{"compound": "AsO2", "space_group": "Pna2_1", "method": "r2SCAN+rVV10", "calculated Eg [eV]": 2.69}
{"compound": "VGd2O2Se2", "space_group": "R-3m", "system": "neutral vacancy on the vanadium sublattice, V-rich", "method": "r2SCAN", "formation enthalpy [eV]": 1.88}
{"compound": "luzonite Ga3AlAs4", "space_group": "P-43m", "system": "(110) surface", "method": "band alignment in G0W0 (on r2SCAN's bands)", "G₀W₀ ionisation potential (IP) [eV]": 5.93, "depth of the G0W0 conduction band minimum below the vacuum level at the most stable surface [eV]": 4.03}
{"compound": "CaSi2", "space_group": "P6_3/mmc", "method": "r2SCAN", "shear modulus G [GPa]": 18, "Young's modulus of elasticity [GPa]": 50}
{"compound": "Si2AsH4", "space_group": "R-3", "method": "DD-RSH-CAM with spin-orbit coupling", "calculated excess of the smallest direct bandgap over the fundamental bandgap at the DD-RSH-CAM level [eV]": 0.05}
{"compound": "Ge7Si", "space_group": "P-43m", "system": "(100) surface", "method": "r2SCAN", "ionization energy [eV]": 4.98}
{"compound": "CaSr2Li4Ge2N6", "space_group": "Cm", "system": "(20-1) facet", "method": "r2SCAN", "surface energy [J/m²]": 0.63}
{"compound": "BaPbAl4O14B4", "space_group": "P-1", "method": "r2SCAN", "formation energy per atom [eV per atom]": -2.84}
{"compound": "A15 Mo3Ge", "space_group": "Pm-3n", "system": "(100) surface", "method": "r2SCAN", "workfunction [eV]": 4.34}
{"compound": "CsTlTi2O5", "space_group": "Cm", "method": "HSE06", "calculated Eg [eV]": 4.25}
{"compound": "orthorhombic perovskite ScLaO3", "method": "r2SCAN", "ε_elec from r2SCAN": 4.63}
{"compound": "Zn7Hg7GdLiSe8S8", "space_group": "Cm", "system": "(31-1) facet", "method": "r2SCAN+rVV10", "surface energy [J/m²]": 0.46}